formula; case; theory; remark; result
NH2 adsorbed on the Rh(211) surface with 1.7 preadsorbed acetylacetonate ligands per nm²; 1.78 nm² cell, acac: acetylacetonate; RPBE//rev-vdW-DF2; "the same calculation in rev-vdW-DF2 missed its lab check on clean surfaces; the clean surface's cell may differ in width"; adsorption energy relative to that on the clean surface (positive = destabilized) 0.10 eV
As on Si's site near the interface of SiO2 on Si0.75Ge0.25(001) strained to Si; 1.2 Å into the amorphous SiO2 from interface 1, at a site bonded to 4 O; HSE06; "one site in one model; includes a wider rearrangement of the stack; the defect moves or rebonds away from this site; this method missed its lab check"; U_eff = E(q+1) + E(q−1) − 2E(q) at q = 0 0.02 eV
Q³ α-cristobalite SiO2(101) surface (4.9 SiOH nm⁻²); "band of the O-H stretch of hydrogen-bonded OH bonded to Si (the higher in wavenumber of 2 such; one mode per cell) at the reacting site after the step O-H* + Mo(NMe2)4 → O-Mo(NMe2)3* + HNMe2, cell area 1.6 nm²"; PBEsol; the product may have lower forms; mean bond length ⟨r⟩ of the stretching bonds 0.999 angstrom
the aqueous equilibrium [Hf(C2H4NO2)2(OH)2(H2O)] ⇌ [Hf(C2H4NO2)2(OH)3]⁻ + H⁺; ligand, in any protonation state: glycinate; ωB97M-V/SMD//B3LYP-D4 with no outer waters and a literature proton hydration energy; "this method missed its lab check; the method's mean absolute error on like measurements is 4.1 log units"; "negative base-10 logarithm of the acid dissociation constant at 25 °C 4.3; ΔrG° at 25 °C 24.7 kJ/mol"